Task: estimate the rev-vdW-DF2 result for an anti-aligned HfSe2 bilayer with a lateral offset midway between those of AbC AcB and AbC BaC stacking (stacking read from the bottom up, capitals denote anions, electrostatically doped in a symmetric double-gate geometry, carrier temperature 300 K, ions clamped) (remark: not checked against measurements).
Answer: electronic free energy relative to AbC AcB stacking with 3×10¹³ holes per cm² 12.80 meV per unit cell, electronic free energy relative to AbC AcB stacking with 1×10¹³ holes per cm² 13.07 meV per unit cell, electronic free energy relative to AbC AcB stacking with 0.3×10¹³ holes per cm² 13.09 meV per unit cell, electronic free energy relative to AbC AcB stacking with no carriers 13.10 meV per unit cell, electronic free energy relative to AbC AcB stacking with 0.3×10¹³ electrons per cm² 13.13 meV per unit cell and electronic free energy relative to AbC AcB stacking with 1×10¹³ electrons per cm² 13.13 meV per unit cell